DFT results

- Cl5CuLi4 in P3m1, no. 156: HSE computed minimum direct energy gap 4.29 eV